Computed values

MgAu(SeO3)2 (C2/m)
functional: r2SCAN
Au spin moment magnitude (with SOC): 0.44 μB

UIrGe (Pnma)
functional: r2SCAN
U spin moment magnitude (with SOC): 1.71 μB